PBEsol predicts that NbVB2C [R3m, no. 160] has a bulk modulus of 302 GPa. r2SCAN predicts that HfAl4C4 [R3m, no. 160] has a calculated band gap of 0.0 eV. r2SCAN gives TiNbN2 [P63/mmc] a root-mean-square Fermi velocity of 3.22 10⁵ m/s, a plasma frequency along a of 3.97 eV, a plasma frequency along b of 3.97 eV, a plasma frequency along c of 3.97 eV and a ratio of the highest to the lowest plasma frequency of 1.00. r2SCAN predicts that Ag7TlSe [P4/nmm, no. 129] has a phonon-limited resistivity at 300 K along the best direction of 9.56 μΩ cm, a ratio of the highest to the lowest resistivity by direction of 17.67, a phonon-limited resistivity at 77 K by Ziman's formula in r2SCAN of 2.96 μΩ cm, a rise of the phonon-limited resistivity with temperature at 300 K in r2SCAN of 0.343 % per K, a Drude lifetime of the electrons at 300 K in r2SCAN of 17.9 fs and a plasma energy in r2SCAN of 4.42 eV.